At the r2SCAN meta-GGA level, dissolved Na in W2C [P-31m] (rich limits set by the pure elements or spontaneous vacancies, ignoring other compounds) (remark: this method missed its lab check) shows an equilibrium activation energy Q for diffusion via W vacancies in the W-rich limit, measured from its lowest-energy site of 4.58 eV and an activation energy for W-vacancy-mediated diffusion at equilibrium under C-rich conditions, referenced to the most stable site of 4.54 eV.
According to optB86b-vdW on r2SCAN geometries, Pt dissolved in WC [P$\bar{6}$m2] (chemical potentials bounded by the elemental phases or spontaneous vacancy formation, competing compounds not considered) (remark: the same calculation in r2SCAN missed its lab check) has an equilibrium activation energy Q for diffusion via W vacancies in the W-rich limit, measured from its lowest-energy site of 9.70 eV and an activation energy for W-vacancy-mediated diffusion at equilibrium under C-rich conditions, referenced to the most stable site of 9.21 eV.